pair of neutral Si and In atoms in vacuum, different orbitals for different spins, lowest state found
functional: scalar-relativistic r²SCAN
expectation value of S² at a separation of 2 Å: 3.75
expectation value of S² at a separation of 2.2 Å: 3.75

pair of neutral Kr and W atoms in vacuum, different orbitals for different spins, lowest state found
functional: scalar-relativistic r²SCAN
expectation value of S² at a separation of 1.4 Å: 6.02
expectation value of S² at a separation of 1.5 Å: 6.03
expectation value of S² at a separation of 1.6 Å: 6.03
expectation value of S² at a separation of 1.8 Å: 6.04
expectation value of S² at a separation of 2 Å: 6.04
expectation value of S² at a separation of 2.2 Å: 12.01

an isolated pair of neutral Mg and I atoms, lowest electronic state found, spin-unrestricted
functional: scalar-relativistic r²SCAN
expectation value of S² at a separation of 1.8 Å: 0.75
expectation value of S² at a separation of 2 Å: 0.75
expectation value of S² at a separation of 2.2 Å: 0.75
expectation value of S² at a separation of 2.4 Å: 0.75

pair of neutral N and La atoms in vacuum, different orbitals for different spins, lowest state found
functional: scalar-relativistic r²SCAN
expectation value of S² at a separation of 1.1 Å: 0.00
expectation value of S² at a separation of 1.2 Å: 0.00
expectation value of S² at a separation of 1.3 Å: 0.00
expectation value of S² at a separation of 1.4 Å: 0.00
expectation value of S² at a separation of 1.5 Å: 0.00

pair of neutral Co and Os atoms in vacuum, different orbitals for different spins, lowest state found
functional: scalar-relativistic r²SCAN
expectation value of S² at a separation of 0.35 Å: 0.75
expectation value of S² at a separation of 0.4 Å: 0.75
expectation value of S² at a separation of 0.45 Å: 3.76
expectation value of S² at a separation of 0.5 Å: 3.76
expectation value of S² at a separation of 0.6 Å: 3.76
expectation value of S² at a separation of 0.7 Å: 3.84

isolated neutral Ne–Ne diatomic system, different orbitals for different spins, lowest state found
functional: scalar-relativistic r²SCAN
expectation value of S² at a separation of 0.1 Å: 2.00
expectation value of S² at a separation of 0.125 Å: 0.30
expectation value of S² at a separation of 0.15 Å: 0.00
expectation value of S² at a separation of 0.2 Å: 0.00
expectation value of S² at a separation of 0.25 Å: 2.03
expectation value of S² at a separation of 0.3 Å: 6.04

an isolated pair of neutral Li and Pb atoms, lowest electronic state found, spin-unrestricted
functional: scalar-relativistic r²SCAN
expectation value of S² at a separation of 0.9 Å: 0.75
expectation value of S² at a separation of 1 Å: 0.75
expectation value of S² at a separation of 1.1 Å: 0.75
expectation value of S² at a separation of 1.2 Å: 0.75
expectation value of S² at a separation of 1.3 Å: 0.75
expectation value of S² at a separation of 1.4 Å: 0.75

pair of neutral Sc and Ga atoms in vacuum, different orbitals for different spins, lowest state found
functional: scalar-relativistic r²SCAN
expectation value of S² at a separation of 0.2 Å: 2.00
expectation value of S² at a separation of 0.25 Å: 6.01
expectation value of S² at a separation of 0.3 Å: 2.34
expectation value of S² at a separation of 0.35 Å: 2.01
expectation value of S² at a separation of 0.4 Å: 2.01
expectation value of S² at a separation of 0.45 Å: 2.20